Calculated properties

crystal	case	method	remark	ΔE_f (bulk reference) [eV]
the Ru adatom on hcp Ru(10-11)	ideal cut, lowest-energy termination	DFT (r2SCAN)	not checked against measurements; uses lower magnetic states in which it wasn't relaxed	0.76